Relaxed structures from a DFT study of N on P's site next to a vacancy of P in InP (F-43m)

They can include metastable forms and reference structures, such as a clean host or a free molecule. Learned potentials proposed many of the starting structures, and made any amorphous part.

A periodic cell (In128NP126, charge -1), relaxed in HSE06:
255
Lattice="-11.8042 11.8042 11.8042 11.8042 -11.8042 11.8042 11.8042 11.8042 -11.8042" pbc="T T T"
P 13.267 10.33 -10.33
P 10.301 10.305 -7.398
P 7.39 13.285 -7.382
In 8.827 8.843 -5.912
In 14.737 8.841 -5.91
In 11.774 11.767 -5.913
P 7.369 4.427 -4.428
P 13.271 4.45 -4.43
P 4.435 7.39 -4.427
P 10.309 7.377 -4.428
P 13.269 10.312 -4.425
P 7.393 10.351 -4.424
In 17.701 2.976 -2.953
In 8.892 11.836 -2.956
In 5.911 14.754 -2.955
In 11.783 2.988 -2.943
In 2.964 5.908 -2.946
In 8.83 5.912 -2.942
In 14.744 5.914 -2.933
In 11.792 8.844 -2.945
In 5.908 8.873 -2.945
In 2.946 11.811 -2.943
P 1.471 1.481 -1.468
P 13.255 1.536 -1.451
P 19.179 1.505 -1.474
P 4.428 4.421 -1.466
P 10.296 4.443 -1.453
P 16.24 4.453 -1.455
P 1.494 7.379 -1.459
P 7.361 7.385 -1.458
P 4.426 10.34 -1.463
P 10.32 10.323 -1.468
P 7.392 13.282 -1.475
P 4.426 16.233 -1.485
P 13.247 7.369 -1.443
In 2.944 2.959 0.022
In 8.828 2.96 0.03
In 14.747 2.989 0.021
In 0.023 5.906 0.033
In 5.885 5.904 0.028
In 14.744 8.846 0.016
In 2.967 8.855 0.03
In 8.838 8.857 0.027
In 0.013 11.779 0.04
In 5.913 11.806 0.018
In 2.944 14.762 -0.006
In 2.94 20.659 -0.011
In 11.746 5.916 0.054
P 4.414 1.451 1.473
P 10.32 1.471 1.479
P 16.231 1.497 1.473
P 22.128 1.476 1.471
P 1.49 4.442 1.519
P 7.335 4.42 1.522
P 13.257 4.446 1.502
P 4.426 7.379 1.516
P 1.492 10.303 1.536
P 7.359 10.314 1.514
P 13.257 10.34 1.463
P -1.475 13.278 1.482
P 4.43 13.299 1.474
P 1.456 16.246 1.457
P -1.376 7.392 1.576
P 10.24 7.36 1.556
In 14.75 -0.014 2.912
In 20.643 -0.011 2.928
In 8.856 11.815 2.941
In -0.004 14.767 2.95
In 5.927 14.796 2.909
In 2.941 17.715 2.933
In -0.053 20.643 2.896
In 2.937 0.001 2.972
In 8.845 -0.008 2.953
In -0.003 2.939 2.958
In 5.853 2.927 2.985
In 11.774 2.96 2.964
In 17.714 2.962 2.956
In -2.871 5.9 3.016
In 2.959 5.924 3.033
In 14.744 5.914 2.973
In 5.899 8.833 3.037
In 11.77 8.864 2.951
In -2.92 11.783 2.972
In 2.965 11.819 2.972
In 8.706 5.92 3.088
In 0.155 8.792 3.143
P 4.42 -1.489 4.426
P 10.341 -1.488 4.406
P 16.231 -1.468 4.41
P 7.36 1.457 4.433
P 13.273 1.465 4.407
P 10.288 4.428 4.448
P 16.228 4.429 4.435
P 13.255 7.389 4.434
P 10.282 10.311 4.439
P 1.48 13.307 4.429
P 7.408 13.345 4.392
P -1.501 16.248 4.401
P 4.435 16.251 4.404
P 1.445 19.188 4.395
P 1.442 1.463 4.456
P 4.328 4.339 4.468
P -1.371 4.436 4.506
P -4.397 7.364 4.455
P -1.43 10.315 4.459
P 4.447 10.375 4.453
P 7.138 7.277 4.652
P 1.715 7.393 4.725
In 11.821 -5.885 5.894
In 8.851 -2.944 5.891
In 14.761 -2.943 5.894
In 5.851 0.023 5.915
In 11.798 -0.001 5.896
In 17.71 0.006 5.894
In -2.915 2.945 5.898
In 14.744 2.943 5.896
In 8.806 2.954 5.919
In -5.891 5.891 5.915
In 11.773 5.907 5.914
In -2.874 8.801 5.927
In 8.758 8.828 5.902
In 14.745 8.852 5.909
In -5.879 11.791 5.9
In 0.037 11.81 5.92
In 11.774 11.798 5.898
In 5.94 11.877 5.864
In -2.952 14.76 5.896
In 2.961 14.781 5.901
In -0.019 17.714 5.887
In 2.741 3.031 6.018
In 0.258 5.723 6.08
In 5.447 5.782 6.265
In 3.359 8.913 6.289
N 1.479 4.327 7.312
P 7.386 -7.353 7.379
P 13.293 -7.369 7.374
P 4.427 -4.427 7.38
P 10.336 -4.415 7.374
P 7.36 -1.471 7.371
P 13.282 -1.472 7.376
P -1.41 1.511 7.377
P 4.36 1.513 7.379
P 10.31 1.466 7.376
P 16.228 1.476 7.376
P -4.405 4.417 7.378
P 7.311 4.396 7.407
P 13.263 4.42 7.375
P -1.367 7.301 7.371
P 10.284 7.379 7.375
P 16.229 7.374 7.376
P -4.386 10.306 7.368
P 13.265 10.334 7.377
P 1.512 10.354 7.401
P 7.367 10.391 7.356
P -7.369 13.269 7.373
P -1.467 13.294 7.377
P 4.428 13.307 7.377
In 3.079 5.595 8.323
In 5.546 8.94 8.47
In 0.205 3.106 8.642
In -2.91 5.904 8.838
In 8.76 5.927 8.842
In 14.743 5.901 8.848
In 0.076 8.816 8.849
In -5.89 8.852 8.84
In 11.773 8.852 8.836
In 8.84 11.83 8.846
In 11.812 -8.838 8.856
In 8.867 -5.889 8.863
In 5.917 -2.961 8.868
In 11.822 -2.958 8.862
In 2.955 -0.014 8.855
In 8.864 -0.033 8.862
In 5.903 2.887 8.906
In 11.774 2.952 8.857
In -2.926 11.797 8.852
In 2.918 11.868 8.883
In -5.901 14.748 8.858
P 1.671 7.232 10.066
P 7.155 7.469 10.108
P -1.373 4.416 10.23
P 10.345 -7.359 10.344
P 4.424 -1.496 10.338
P 1.476 1.519 10.257
P 13.261 1.472 10.341
P 4.368 4.384 10.266
P 10.278 4.444 10.306
P -4.404 7.378 10.306
P 13.261 7.382 10.316
P -7.378 10.322 10.315
P -1.434 10.308 10.305
P 10.299 10.331 10.311
P 4.41 10.37 10.298
P -4.418 13.271 10.331
P 7.413 -4.416 10.365
P 10.349 -1.495 10.351
P 7.392 1.418 10.355
In -2.88 2.967 11.739
In 0.122 5.913 11.666
In 5.849 5.918 11.68
In 2.957 8.793 11.676
In 8.715 8.839 11.669
In 8.855 -8.836 11.81
In 5.928 -5.892 11.836
In 0.007 0.035 11.755
In 5.91 -0.041 11.829
In 2.963 2.923 11.789
In 8.844 2.945 11.802
In -5.89 5.912 11.779
In 11.766 5.907 11.781
In -2.92 8.848 11.784
In -5.903 11.792 11.798
In 0.003 11.806 11.799
In 5.888 11.818 11.783
In 11.786 11.795 11.795
In 8.916 -2.971 11.871
P -4.379 4.442 13.221
P 1.491 4.424 13.246
P 7.332 4.449 13.213
P -1.397 7.357 13.196
P 4.416 7.371 13.232
P 10.243 7.398 13.195
P 1.502 10.29 13.211
P 7.354 10.328 13.248
P 7.421 -7.354 13.323
P 4.429 -4.425 13.301
P 7.4 -1.5 13.311
P 4.427 1.448 13.282
P -1.463 1.483 13.262
P -7.376 7.38 13.262
P -4.413 10.315 13.263
In 0.013 2.964 14.734
In 5.905 2.953 14.727
In -2.901 5.917 14.699
In 2.96 5.898 14.726
In 8.817 5.906 14.707
In 0.021 8.849 14.715
In 5.878 8.849 14.719
In -5.898 8.852 14.744
In 5.92 -2.969 14.785
In 2.944 -0.015 14.761
P 4.43 -1.485 16.24
P 1.463 1.468 16.227
P 7.386 1.475 16.218
P 4.425 4.418 16.217
P -1.452 4.45 16.213
P -4.401 7.374 16.198
P 1.493 7.383 16.212
P 7.353 7.375 16.208
In 2.952 2.941 17.699
In -2.932 2.99 17.698
In -5.891 5.916 17.69
In 5.892 5.899 17.697
P -1.475 1.501 19.179
In 2.944 0.003 20.656

A periodic cell (In128NP126, charge +3), relaxed in DD-r2SCAN (10.3% exact exchange):
255
Lattice="-11.784 11.784 11.784 11.784 -11.784 11.784 11.784 11.784 -11.784" pbc="T T T"
P 13.231 10.312 -10.3
P 10.307 13.254 -10.293
In 11.773 8.87 -8.784
In 8.827 11.773 -8.828
P 13.244 7.364 -7.356
P 10.296 10.366 -7.298
P 7.419 13.243 -7.298
In 11.778 5.882 -5.883
In 17.662 5.902 -5.894
In 8.828 8.814 -5.903
In 14.689 8.854 -5.892
In 5.907 17.636 -5.892
In 11.568 11.892 -5.676
In 8.945 14.515 -5.677
P 7.369 10.316 -4.452
P 13.259 4.415 -4.417
P 4.426 7.373 -4.42
P 10.302 7.358 -4.419
P 16.178 7.382 -4.422
P 13.176 10.339 -4.422
N 10.225 13.171 -4.397
P 7.392 16.123 -4.422
P 4.436 19.124 -4.422
In 8.882 11.829 -3.101
In 11.787 2.948 -2.944
In 17.681 2.953 -2.943
In 2.95 5.896 -2.948
In 8.834 5.881 -2.95
In 14.732 5.885 -2.944
In 5.9 8.847 -2.945
In 11.773 8.811 -2.932
In 5.864 14.72 -2.932
P 7.346 1.472 -1.457
P 13.264 1.484 -1.459
P 19.15 1.474 -1.471
P 4.418 4.419 -1.472
P 10.31 4.417 -1.474
P 16.207 4.417 -1.466
P 1.473 7.364 -1.472
P 7.368 7.368 -1.482
P 13.257 7.355 -1.471
P 4.421 10.315 -1.482
P 10.301 10.358 -1.537
P 7.411 13.247 -1.537
P 4.409 16.204 -1.471
P 1.47 19.154 -1.466
In 5.874 -0.006 0.016
In 11.781 0.015 -0.001
In 17.682 0.011 0.012
In 2.952 2.932 -0.016
In 8.842 2.941 -0.008
In 14.747 2.949 0.021
In 5.892 5.896 -0.013
In 11.783 5.884 0.002
In 17.676 5.885 0.009
In 2.949 8.839 -0.013
In 14.732 8.82 0.001
In 8.833 8.864 -0.034
In 11.77 11.747 0.013
In 5.917 11.78 -0.034
In 2.938 14.729 0.002
In 8.801 14.717 0.013
In 0.003 17.693 0.021
In 5.873 17.678 0.001
In 2.938 20.623 0.009
P 10.31 7.388 1.445
P 4.441 13.257 1.445
P 13.239 -1.46 1.484
P 19.147 -1.474 1.477
P 4.386 1.467 1.509
P 10.307 1.475 1.476
P 16.226 1.477 1.504
P 1.466 4.413 1.451
P 7.376 4.434 1.459
P 13.259 4.418 1.477
P 19.149 4.394 1.484
P -1.479 7.332 1.509
P 4.422 7.369 1.47
P 16.206 7.357 1.479
P 1.487 10.323 1.459
P 7.37 10.316 1.463
P -1.471 13.253 1.476
P 1.472 16.205 1.477
P -1.47 19.173 1.504
P 4.41 19.152 1.479
In 5.885 -2.949 2.948
In 17.676 -2.946 2.95
In 8.844 -0.011 2.94
In 5.936 2.933 2.905
In 11.787 2.946 2.944
In 0.011 2.958 2.92
In 2.935 5.881 2.89
In 8.854 5.906 2.93
In 5.897 8.844 2.937
In 11.782 8.834 2.943
In -0.014 8.882 2.905
In 2.96 11.8 2.93
In 8.836 11.783 2.946
In -0.001 14.734 2.944
In 5.887 14.729 2.943
In 2.903 -0.03 2.969
In 14.728 0.009 2.954
In 17.707 2.936 3
In 14.731 5.885 2.95
In -2.937 17.675 2.954
In 2.939 17.677 2.95
P 4.406 -1.469 4.435
P 10.311 -1.489 4.408
P 16.19 -1.482 4.412
P 7.37 1.469 4.42
P 13.25 1.472 4.423
P 10.315 4.429 4.408
P 16.201 4.407 4.428
P 4.446 4.456 4.398
P -4.416 7.353 4.435
P 1.509 7.393 4.398
P 7.374 7.374 4.408
P 13.259 7.364 4.415
P -1.478 10.316 4.42
P 4.428 10.321 4.408
P 10.316 10.315 4.412
P 1.482 13.262 4.408
P 7.368 13.263 4.412
P -1.474 16.197 4.423
P 4.417 16.206 4.415
P 1.352 1.454 4.505
P -1.492 4.299 4.505
In 3.261 2.624 5.584
In -0.323 6.207 5.584
In 8.848 -2.963 5.885
In 14.723 -2.952 5.895
In 5.942 -0.047 5.889
In 11.784 -0.014 5.886
In 17.651 -0.009 5.881
In 8.87 2.934 5.877
In 14.719 2.941 5.901
In 5.962 5.884 5.899
In 11.788 5.894 5.89
In 8.854 8.842 5.888
In 14.739 8.824 5.89
In -2.994 8.888 5.889
In 2.937 8.909 5.899
In -0.013 11.817 5.877
In 5.895 11.801 5.888
In -2.96 14.731 5.886
In 2.947 14.735 5.89
P 4.462 7.409 7.317
P 7.387 10.333 7.349
P 7.355 -7.356 7.361
P 13.261 -7.361 7.366
P 10.312 -4.427 7.367
P 7.383 -1.497 7.381
P 13.251 -1.481 7.365
P 4.449 1.435 7.412
P 10.318 1.464 7.368
P 16.195 1.465 7.365
P 7.409 4.419 7.365
P 13.252 4.422 7.367
P -1.512 7.395 7.412
P 10.319 7.372 7.364
P -4.443 10.33 7.381
P 1.472 10.355 7.365
P -1.483 13.265 7.368
P 4.425 13.266 7.364
P -4.427 16.198 7.365
In 11.788 -8.834 8.835
In 8.833 -5.896 8.835
In 5.89 -2.965 8.84
In 11.78 -2.951 8.837
In 2.921 -0.073 8.828
In 8.854 -0.012 8.845
In 14.718 -0.004 8.834
In 11.785 2.95 8.84
In 5.959 2.951 8.824
In -3.02 5.867 8.828
In 14.722 5.895 8.839
In -5.912 8.836 8.84
In 11.79 8.844 8.841
In 0.004 8.905 8.824
In -2.958 11.8 8.845
In 8.853 11.8 8.843
In -5.897 14.727 8.837
In -0.521 2.426 8.944
In 8.869 5.906 8.852
In 5.948 8.895 8.852
In 2.96 11.816 8.852
In 3.285 6.232 9.154
P 1.425 1.462 10.229
P -1.484 4.371 10.229
P 10.307 -7.369 10.309
P 7.364 -4.429 10.32
P 4.418 -1.482 10.312
P 10.31 -1.491 10.327
P 7.373 1.464 10.316
P 13.254 1.473 10.31
P 4.444 4.378 10.327
P 10.321 4.427 10.325
P -4.429 7.364 10.312
P 1.431 7.39 10.327
P 7.37 7.366 10.314
P -7.376 10.311 10.32
P -1.483 10.319 10.316
P 4.42 10.316 10.314
P 10.311 10.313 10.313
In 11.776 -11.776 11.783
In 8.845 -8.845 11.783
In 11.769 -5.885 11.768
In 8.831 -2.963 11.8
In 5.888 -0.006 11.782
In 11.779 0.005 11.776
In 2.879 2.95 11.777
In 8.852 2.943 11.783
In 0.003 5.826 11.777
In 5.935 5.899 11.826
In -2.952 8.835 11.782
In 8.848 8.844 11.796
In 2.952 8.882 11.826
P -1.474 1.472 13.242
P 4.386 1.475 13.218
P -1.472 7.332 13.218
P 1.48 -1.479 13.25
P 7.359 -1.478 13.259
P -4.426 4.426 13.25
P 1.46 4.407 13.274
P 7.377 4.402 13.268
P 4.414 7.361 13.253
P -4.425 10.305 13.259
In 5.888 -2.952 14.732
In 2.942 -0.001 14.729
In 8.826 0.007 14.724
In -0.019 2.927 14.75
In 5.867 2.941 14.717
In -2.948 5.889 14.729
In 2.948 5.895 14.741
In -0.006 8.814 14.717
In 8.807 -5.934 14.753
P 4.417 -1.477 16.199
P 1.473 1.467 16.204
P 7.348 1.474 16.192
P -1.479 4.42 16.204
P 4.413 4.413 16.2
P -4.423 7.364 16.199
P 1.467 7.359 16.2
P 7.355 7.353 16.196
In 0.004 -0.006 17.68
In 5.874 0.011 17.669
In 2.939 2.945 17.678
In -2.953 2.951 17.68
In -0.001 5.886 17.678
In 5.886 5.885 17.679
P 1.481 -1.482 19.145
P -1.467 1.479 19.144
P 4.41 1.474 19.151
In 2.942 -0.004 20.619
P 1.469 1.469 22.093

A periodic cell (In128NP126, charge +1), relaxed in DD-r2SCAN (10.3% exact exchange):
255
Lattice="-11.784 11.784 11.784 11.784 -11.784 11.784 11.784 11.784 -11.784" pbc="T T T"
P 10.295 10.301 -7.382
In 8.827 8.832 -5.898
In 14.714 8.824 -5.897
In 11.772 11.764 -5.911
In 8.83 14.73 -5.909
P 13.251 4.427 -4.423
P 4.425 7.367 -4.419
P 10.3 7.359 -4.424
P 7.375 10.324 -4.42
P 13.247 10.303 -4.424
P 7.364 16.198 -4.421
P 4.416 19.148 -4.418
In 17.672 2.953 -2.952
In 11.777 8.827 -2.952
In 5.884 14.731 -2.951
In 5.89 2.946 -2.946
In 11.771 2.959 -2.947
In 2.946 5.894 -2.945
In 8.828 5.891 -2.945
In 14.732 5.891 -2.944
In 5.894 8.848 -2.944
In 2.94 11.783 -2.94
In 8.854 11.803 -2.947
In 2.943 17.677 -2.939
P 1.469 1.479 -1.463
P 7.36 1.473 -1.469
P 13.245 1.498 -1.466
P 19.143 1.477 -1.478
P 4.417 4.419 -1.469
P 10.291 4.42 -1.461
P 16.216 4.43 -1.463
P 1.475 7.363 -1.464
P 7.358 7.366 -1.467
P 13.254 7.364 -1.473
P 4.416 10.312 -1.465
P 10.312 10.313 -1.482
P 1.464 13.243 -1.453
P 7.366 13.262 -1.481
P 4.412 16.195 -1.467
P 1.473 19.158 -1.465
In 5.885 0.01 0.012
In 11.783 0.005 -0.007
In 8.818 2.945 0.018
In 2.935 2.963 0.013
In 14.734 2.957 0.001
In 0.01 5.893 0.023
In 5.884 5.893 0.007
In 11.783 5.889 -0.002
In 2.944 8.837 0.012
In 8.833 8.845 -0.004
In 14.73 8.83 0.005
In 0.008 11.756 0.038
In 5.891 11.792 0.001
In 2.942 14.719 0.013
P 16.207 1.455 1.443
P 7.36 -1.47 1.474
P 1.467 -1.448 1.495
P -1.476 1.474 1.474
P 4.401 1.486 1.496
P 10.305 1.471 1.476
P 1.483 4.434 1.513
P 7.33 4.415 1.511
P 13.255 4.423 1.477
P 4.417 7.363 1.491
P 10.313 7.375 1.469
P 1.48 10.271 1.532
P 7.368 10.32 1.473
P 4.415 13.243 1.493
P -1.476 13.254 1.477
P 1.463 16.205 1.47
P -1.401 7.369 1.554
In 5.886 -2.944 2.945
In 8.832 -0.001 2.948
In 14.731 -0.018 2.915
In 20.609 -0.01 2.925
In 11.788 2.94 2.943
In 17.674 2.937 2.929
In 8.858 5.883 2.929
In 5.87 8.872 2.941
In 11.791 8.855 2.935
In 8.843 11.8 2.937
In -0.002 14.728 2.949
In 5.901 14.745 2.924
In 2.939 17.677 2.943
In -0.037 20.614 2.907
In 2.93 0.034 2.993
In -0.01 2.943 2.955
In 5.851 2.942 2.998
In -2.892 5.889 2.999
In 2.938 5.931 2.993
In 14.731 5.894 2.95
In -2.924 11.767 2.961
In 2.952 11.76 2.987
In 0.104 8.778 3.105
P 7.365 -4.415 4.413
P 4.404 -1.475 4.423
P 10.312 -1.474 4.412
P 16.201 -1.476 4.408
P 7.352 1.473 4.436
P 13.261 1.457 4.403
P 19.145 1.467 4.406
P 10.314 4.418 4.423
P 16.202 4.409 4.412
P -4.41 7.354 4.431
P 7.39 7.409 4.402
P 13.256 7.376 4.414
P -1.446 10.292 4.449
P 10.317 10.326 4.41
P 1.478 13.26 4.427
P 7.382 13.289 4.4
P -1.493 16.209 4.395
P 4.424 16.209 4.409
P 1.448 19.152 4.397
P 1.462 1.533 4.486
P -1.397 4.422 4.496
P 4.321 4.418 4.527
P 4.427 10.287 4.478
P 1.639 7.335 4.676
In 6.071 5.754 5.726
In 5.894 -5.89 5.889
In 11.785 -5.884 5.894
In 8.829 -2.937 5.891
In 14.734 -2.946 5.89
In 5.849 0.016 5.895
In 11.789 -0.006 5.886
In 17.672 -0.002 5.887
In 8.856 2.929 5.89
In 14.728 2.937 5.885
In 11.792 5.896 5.893
In 17.67 5.884 5.893
In -2.907 8.792 5.903
In 8.859 8.875 5.912
In -5.876 11.775 5.888
In 0.047 11.757 5.906
In 5.917 11.818 5.865
In -2.936 14.722 5.886
In 2.954 14.738 5.895
In -5.89 17.673 5.89
In -0.013 17.675 5.878
In 2.746 3.073 6.1
In 0.178 5.724 6.07
In 3.287 8.738 6.211
P -1.452 1.492 7.336
P 7.328 10.304 7.348
P 7.369 -7.355 7.369
P 13.256 -7.365 7.365
P 4.421 -4.418 7.365
P 10.306 -4.41 7.365
P 7.344 -1.457 7.364
P 13.257 -1.476 7.366
P 4.341 1.501 7.362
P 10.315 1.464 7.375
P 16.197 1.467 7.364
N 1.416 4.354 7.382
P 7.366 4.407 7.398
P 13.258 4.413 7.367
P -1.414 7.291 7.365
P 10.314 7.368 7.362
P -4.395 10.29 7.358
P 1.537 10.27 7.371
P -1.455 13.244 7.359
P -7.356 13.25 7.362
P 4.42 13.259 7.363
P 10.299 13.253 7.368
P -4.416 16.195 7.361
In 5.604 8.758 8.496
In 0.08 3.027 8.669
In 11.778 -8.838 8.842
In 8.844 -5.887 8.847
In 5.905 -2.957 8.848
In 11.787 -2.949 8.843
In 2.939 -0.026 8.848
In 8.841 -0.017 8.846
In 5.87 2.891 8.824
In 11.784 2.945 8.849
In -2.952 5.895 8.837
In -5.895 8.846 8.834
In 11.788 8.844 8.838
In -0.016 8.852 8.804
In -8.838 11.794 8.843
In -2.946 11.788 8.833
In 8.811 11.772 8.834
In 2.497 5.459 8.879
In 8.827 5.93 8.851
In 2.923 11.807 8.851
P 7.205 7.419 10.134
P 1.463 1.519 10.24
P -1.422 4.411 10.241
P 4.364 4.408 10.224
P 1.459 7.319 10.235
P 4.416 10.273 10.23
P 10.318 -7.358 10.325
P 7.392 -4.412 10.339
P 4.423 -1.484 10.315
P 10.319 -1.482 10.329
P 7.364 1.468 10.31
P 10.295 4.429 10.303
P -4.423 7.368 10.305
P -7.366 10.32 10.318
P -1.47 10.311 10.304
P 10.294 10.307 10.299
In -0.002 0.03 11.745
In -2.915 2.947 11.743
In 5.853 5.933 11.702
In 2.971 8.811 11.725
In 8.744 8.828 11.685
In 5.881 11.753 11.734
In 8.835 -8.835 11.786
In 5.915 -5.891 11.804
In 8.883 -2.961 11.835
In 5.903 -0.018 11.787
In 2.933 2.918 11.782
In 8.836 2.948 11.783
In -5.897 5.895 11.778
In -0.025 5.882 11.784
In 11.774 5.897 11.78
In -2.953 8.844 11.774
In -8.843 8.855 11.798
In 11.772 11.78 11.782
P 1.471 -1.45 13.23
P -1.463 1.484 13.242
P 4.426 1.469 13.246
P -4.396 4.422 13.223
P 1.474 4.419 13.241
P 7.321 4.44 13.194
P -1.475 7.371 13.247
P 4.406 7.355 13.237
P 10.25 7.378 13.193
P 1.481 10.28 13.209
P 7.346 10.3 13.229
P 7.399 -7.356 13.29
P 4.425 -4.42 13.264
P 7.38 -1.481 13.27
P -7.369 7.367 13.256
In 5.901 -2.953 14.739
In 2.945 -0.001 14.727
In 0.003 2.95 14.728
In 5.896 2.955 14.715
In -2.947 5.892 14.724
In 2.943 5.886 14.727
In 8.812 5.894 14.692
In 0.009 8.839 14.719
In 5.883 8.833 14.715
P 4.423 -1.473 16.2
P 1.477 1.477 16.199
P 7.371 1.472 16.19
P -1.466 4.429 16.198
P 4.421 4.417 16.197
P 1.476 7.367 16.198
P 7.355 7.361 16.189
In 2.946 -2.941 17.678
In 0.001 0.011 17.679
In 2.951 2.945 17.678
In -2.938 2.962 17.678
P 1.474 -1.464 19.15
